DFT results

DFT (PBEsol) gives the $\mathrm{Va_{N}}^{×}$ defect (4-fold site) in LaCoN$_{3}$ (P-1) (30-atom cell, from the pure elements) (remark: doubtful: the cell isn't fully relaxed) a formation energy E$_{f}$ of 1.81 eV.
HSE06 hybrid DFT predicts that a neutral In vacancy (site 2 of 3) in In3Ga2Al3As8 (Cm) (48-atom cell, from the pure elements) (remark: doubtful: it includes the strain energy of another functional's geometry) has a formation energy E$_{f}$ of 4.12 eV.